Computed values

acac adsorbed on Co/Si-terminated CoSi(100), acac: acetylacetonate by rev-vdW-DF2 => adsorbate net charge from Bader charge analysis -1.44 e, ΔΦ (after minus before adsorption) at one adsorbate per 1.17 nm² -0.52 eV, highest unscaled harmonic adsorbate frequency ω_max 3064 1/cm